Computed values

| compound | case | theory | remark | log10 k_ads→TS (k in s⁻¹) at 400 °C | log10 k_ads→TS (k in s⁻¹) at 600 °C | log10 k_ads→TS (k in s⁻¹) at 800 °C | log10 k_ads→TS (k in s⁻¹) at 1000 °C |
|---|---|---|---|---|---|---|---|
| otherwise H-passivated Si(110) surface | reaction Sb(CH3)3(g) → Sb(CH3)2* + CH3* (dissociative adsorption) at two bonded surface atoms (bare Si and bare Si), 1.25 nm² supercell | transition-state theory on rev-vdW-DF2//r2SCAN+rVV10 | r2SCAN+rVV10 missed its lab check on barriers | 2.2 | 5.1 | 7.0 | 8.3 |